tetragonal La4CuAg (P4/mmm, no. 123)
functional: r²SCAN
hydrostatic bulk modulus: 37.7 GPa